First-principles data

r²SCAN+rVV10 gives orthorhombic Ca3Ir (Cmcm, No. 63) an avg. Bader charge (Ca) of 1.08 e and an avg. Bader charge (Ir) of -3.23 e.

r²SCAN predicts that monoclinic Ni5Si3 (C2/c, No. 15) has a Ni 3d projected DOS at the Fermi level (states/eV per Ni atom) of 0.54 and a Si 3p projected DOS at the Fermi level (states/eV per Si atom) of 0.29.

r²SCAN predicts that tetragonal SrHg2In2 (I4/mmm, No. 139) has an In quadrupolar coupling constant CQ (absolute value) of 120 MHz and a highest nuclear quadrupole resonance frequency of indium of 20.0 MHz.

r²SCAN gives apatite-type Eu5(PO4)3Cl a cell volume per atom of 14 Å3/atom.

HSE gives Cu4HfSe4 (I-42m) a computed bandgap of 2.4 eV.

r²SCAN+rVV10 gives tetragonal K2SnBr6 (P4/mnc, No. 128) a distance to the convex hull of 0.0 meV/atom, an atomization energy per atom of 2.94 eV/atom, a crystallographic density Dx of 3.93 g/cm^3 and a formation energy E_f calculated with spin–orbit coupling (SOC) of -1.354 eV/atom. In the lab, K2SnBr6 (phase not stated) shows a density of 3.783 g/cm³ and a formation enthalpy of -1218 kJ/mol, or -1.4026 eV/atom (298 K).

r²SCAN predicts that monoclinic La2UPuN4 (P2/m, No. 10) has a magnetic moment per atom of 0.0 μ_B/atom.

HSE gives AST zeolite SiO2 (Fm-3m, No. 225) a computed bandgap of 7.3 eV. Experiment gives SiO2 (phase not stated) a band gap of 9.0 eV (300 K).

r²SCAN gives LaRhGa3 (Cmcm) an interband imaginary permittivity ε″ at 0.5 eV of 41, an interband imaginary permittivity ε″ at 0.75 eV of 52, an interband imaginary permittivity ε″ at 1 eV of 35, an interband imaginary permittivity ε″ at 1.25 eV of 26, an interband imaginary permittivity ε″ at 1.5 eV of 24 and an interband imaginary permittivity ε″ at 2 eV of 18.

r²SCAN gives SrGa2GeO6 (C2/c) a number of 4s electrons per gallium atom in filled states of 0.5, an occupied Ga 4s band centre relative to the VBM of -5.52 eV, a number of 4p electrons per gallium atom in filled states of 0.8, an occupied Ga 4p band centre relative to the VBM of -3.12 eV, a number of 4s electrons per germanium atom in filled states of 0.5 and an occupied Ge 4s band centre relative to the VBM of -7.39 eV.

r²SCAN+rVV10 gives CsNaPaBr6 (P-31c) a valence-band separation Ev1 − Ev2 within the VBM spin channel of 0.00 eV and an absolute VBM↑–VBM↓ separation of 2.48 eV.

HSE predicts that monoclinic MnGaF5 (C2/c, No. 15) has a max. abs. magnetic moment per Mn atom (within atomic spheres) of 4.21 μ_B.